Computed values

[r2SCAN] Zr2VIn [P4/mmm, #123], fixed Zr2TaIn cell: density of states within about 0.2 eV of the Fermi energy = 0.586 states/eV per atom, ⟨v_F⟩ = 3.136 10⁵ m/s, spin polarization P close to the Fermi level = -55.30 %, largest local magnetic moment (spin contribution) = 2.167 μB
[SOGGA11] Ca2BiBr [R-3m, #166], uniaxial strain ε = +2% along [0001] (remark: without LO-TO splitting): maximum zone-center phonon frequency (no LO-TO splitting) = 189 cm^-1
[rVV10] TePI [P3m1, #156]: bulk modulus B_0 = 30 GPa
[HSE06] LaSc2Ga3 [P4/mmm, #123], (001) in-plane biaxial strain of +1.6%: atomic volume = 21.6 Å3/atom
[r²SCAN+rVV10] NbCd2 [P6/mmm, #191]: density of states within about 0.2 eV of the Fermi energy = 0.889 states/eV per atom, ⟨v_F⟩ = 2.453 10⁵ m/s
[PBEsol] MnCdCl2 [C2/m, #12]: polycrystalline shear wave velocity = 1.218 km s⁻¹, Debye temperature Θ_D from the average sound velocity = 139.4 K
[PET-OMAD-S (machine-learned potential)] In5PAs3Sb [Imm2]: lowest zone-centre optic mode frequency (negative when imaginary) = 36.27 cm^-1
[PET-OMat-S (machine-learned potential)] La3PdAl3Si2 [P-62m, #189]: bulk modulus B_0 = 74 GPa
[HSE06] barium azide [Fddd, #70]: atomic volume = 17.6 Å3/atom
[optB88-vdW] CrRe3Fe2Al2 [Fmmm, #69] (remark: doubtful: it includes the strain energy of another functional's geometry): Cr2FeAl–Re2FeAl mixing energy (Pmmm endmembers as reference) = 1.208 meV/atom
[PBEsol] SbRuF6 [R-3, #148]: net magnetization = 0.12 μB/atom
[HSE06] CsRb5C2O6F2 [Pm]: calculated lowest direct bandgap = 4.899 eV